Within HSE06, on r2SCAN's cells, hexagonal Cs4CdSe3 [P-6] is found to have a volume deformation potential aV of the HSE06 gap of -1.27 eV and a rate of change of the HSE06 band gap with pressure of 128.8 meV per GPa.

Within HSE06, on r2SCAN's cells, rhombohedral HgWF6 [R-3] is found to have a volume deformation potential aV of the HSE06 gap of 1.58 eV.

rhombohedral K3Na2Se4I [R3m] was studied in HSE06 under pressure (with r2SCAN+rVV10's cells and pressures), where its volume deformation potential aV of the HSE06 gap equals 0.00 eV and its volume deformation potential aV of the smallest direct HSE06 gap equals 0.00 eV.

rhombohedral Cs2OsO4F2 [R3] was studied in HSE06 under pressure (with r2SCAN's cells and pressures), where its volume deformation potential aV of the HSE06 gap equals 1.28 eV and its volume deformation potential aV of the smallest direct HSE06 gap equals 0.65 eV.

Within HSE06 under pressure (with r2SCAN's cells and pressures), monoclinic CdP4 [P2_1/c] is found to have a volume deformation potential aV of the HSE06 gap of 4.49 eV and a volume deformation potential aV of the smallest direct HSE06 gap of 4.48 eV.

sulvanite-type Cu3TaTe4 was studied in HSE06 under pressure (with r2SCAN's cells and pressures), where its volume deformation potential aV of the HSE06 gap equals 1.84 eV and its volume deformation potential aV of the smallest direct HSE06 gap equals 0.84 eV.

Within HSE06 under pressure (with r2SCAN's cells and pressures), trigonal Ba3(CN2)2Te [P-3m1] is found to have a volume deformation potential aV of the HSE06 gap of 1.63 eV and a volume deformation potential aV of the smallest direct HSE06 gap of 1.63 eV.

Cs3SeS2 [P-62m] was studied in HSE06 under pressure (with r2SCAN's cells and pressures), where its volume deformation potential aV of the HSE06 gap equals 1.64 eV and its volume deformation potential aV of the smallest direct HSE06 gap equals 0.46 eV.

Within HSE06, on r2SCAN+rVV10's cells, orthorhombic Ca3AlSb3 [Cmce] is found to have a volume deformation potential aV of the HSE06 gap of 1.95 eV and a rate of change of the HSE06 band gap with pressure of -45.8 meV per GPa.

tetragonal Rb2AgNbS4 [I-4] was studied in HSE06 under pressure (with r2SCAN's cells and pressures), where its volume deformation potential aV of the HSE06 gap equals 2.39 eV and its volume deformation potential aV of the smallest direct HSE06 gap equals 2.52 eV.